Crystal, Case, Theory, Remark, VRH bulk modulus [GPa], VRH shear modulus [GPa]
polar Pca2₁ Hf0.5Zr0.5O2 containing Pr on 6.25% of cation sites together with compensating O-site vacancies on 1.56% of O sites, "fully relaxed Hf15Zr15Pr2O63 supercell, one special quasi-random structure", r²SCAN+rVV10, not checked against measurements, 205, 103
polar orthorhombic (Pca21) ZrO2 with N on 1.56% of the anion sites and H on 1.56% of the anion sites, fully relaxed Zr32O62NH supercell, DFT-HSE06, not checked against measurements, 211, 108